DFT results

gaseous CrCp(CO)(NO)⁻, doublet, anion of: carbonyl(cyclopentadienyl)(nitrosyl)chromium by ωB97X-D3(BJ) → zero-point energy 2.704 eV
gaseous Fe(CO)5⁻, doublet, in loosely held pieces, anion of: pentacarbonyliron by ωB97X-D3(BJ) → zero-point energy 1.050 eV
gaseous ScCl2(NiPr2)⁻, doublet, anion of: dichloro(diisopropylamido)scandium by ωB97X-D3(BJ) → zero-point energy 5.337 eV
gaseous Hf(NHtBu)(OMe)3⁺, doublet, cation of: (tert-butylamido)trimethoxohafnium by ωB97X-D3(BJ) → zero-point energy 7.165 eV